With GGA-PBEsol, we obtain for the (100) surface of Fe2AlB2 (space group Cmmm) (8.7 Å film) a near-Fermi-level density of states (DOS, window half-width ≈ 0.2 eV) of 0.664 states/eV per atom, a spin polarisation of the electronic states near the Fermi level of -10.04 % and a largest on-site spin moment of 1.031 Bohr magnetons.
With GGA-PBEsol, we obtain for the (100) surface of LaNi2Si2 (space group I4/mmm) (8.2 Å film) (remark: doubtful) a near-Fermi-level density of states (DOS, window half-width ≈ 0.2 eV) of 0.708 states/eV per atom.